WCl5 on the (101) face of low-cristobalite SiO2 bearing 4.9 single silanol groups per nm², adsorbed as the whole molecule, 0.61 per square nanometre / r2SCAN+rVV10 / shortest bond from adsorbate W to surface O: 2.24 Å / shortest hydrogen bond (O-H···Cl, from the surface's H to the acceptor): 2.45 Å / largest change in W-Cl bond length on adsorption: 0.060 Å